In2Ga6Se7S (Cm) by PBEsol+D3(BJ) -> hole mass (harmonic mean over directions) 0.272 m_e
PbTiO3 (P21/m), neutral Pb vacancy, 30-atom cell by LDA (remark: doubtful) -> calculated widest gap near the Fermi level 1.559 eV
(11$\bar{2}$0)-oriented CoAuAgSn$_2$ surface (P3m1), slab thickness = 4.3 Å by HSE06 (remark: doubtful: the cells may differ in a second way, such as a distortion that only some of them made, so their differences needn't come from the stated change) -> work function 4.06 eV
PtS$_2$ (P6$_3$mc), 2D slab, 2 layers thick by r2SCAN+D3(BJ) -> calculated smallest direct gap 1.657 eV
(11$\bar{2}$0)-oriented Sc$_2$ZrO surface (P6$_3$/mmc), slab thickness = 7.9 Å by HISS -> work function 3.34 eV
(11$\bar{2}$0)-oriented Ru$_2$CoNi surface (R$\bar{3}$m), slab thickness = 3.9 Å by PBEsol -> work function 4.53 eV
Ti8Nb (I4/mmm), (110) surface, 6.1 Å film by HSE06 -> density of states within about 0.2 eV of the Fermi level 1.375 states/eV per atom
HgZn3S4 (Amm2) by HSE06 -> calculated band gap 2.08 eV